Calculated properties

DD-r²SCANH with spin-orbit coupling run on Mg2In2Te5 [C2] finished: difference between the lowest direct and fundamental band gaps (E_dir − E_g) in DD-r2SCANH = 0.00 eV
DD-r²SCANH with spin-orbit coupling run on AgZn2InTe4 [I-42m] finished: difference between the lowest direct and fundamental band gaps (E_dir − E_g) in DD-r2SCANH = 0.00 eV